First-principles data

Ca-doped m-ZrO2 (P21/c), 6.25 cat% Ca, with 3.12% compensating O vacancies, epitaxial constraint: polar phase (001), biaxial strain 0%, orientation of lowest energy for this phase, 1 SQS, Zr30Ca2O62 / r²SCAN+rVV10 / mean BEC of Ca: 2.48 e / mean BEC of Zr: 5.24 e / mean BEC of O: -2.62 e